Computed values

We ran LDA (VWN) on HgSbSe2 (P3m1) and found that its calculated E_g is 0.00 eV.